{"formula": "LiYGa4", "sg": "P-6m2", "xc": "HSE06+SOC", "undoped conductivity over relaxation time (a, 300 K) [×10¹⁸ per Ω m s]": 80, "undoped conductivity over relaxation time (a, 600 K) [×10¹⁸ per Ω m s]": 83, "undoped conductivity over relaxation time (a, 900 K) [×10¹⁸ per Ω m s]": 88, "undoped conductivity over relaxation time (c, 300 K) [×10¹⁸ per Ω m s]": 57, "undoped conductivity over relaxation time (c, 600 K) [×10¹⁸ per Ω m s]": 58, "undoped conductivity over relaxation time (c, 900 K) [×10¹⁸ per Ω m s]": 61}
{"formula": "Ti3O5 (trititanium pentaoxide)", "sg": "#13", "xc": "r²SCAN+U and PBEsol+U", "strongest infrared line [cm-1]": 451, "strongest infrared line's intensity [km/mol]": 1182, "total infrared intensity [km/mol]": 10932, "highest polar longitudinal frequency [cm-1]": 835}